Q: What does hybrid DFT (HSE06) give for Cu substituting for Co in Mg2RuCoSb2 in C2/c (1 in 4)?
A: The density of states within about 0.4 eV of the Fermi energy is 0.326 states/eV per atom, the spin polarisation of the electronic states near the Fermi level is 12.16 %, the total magnetic moment per cell is 3.111 Bohr magnetons and the maximum local spin moment is 1.706 Bohr magnetons.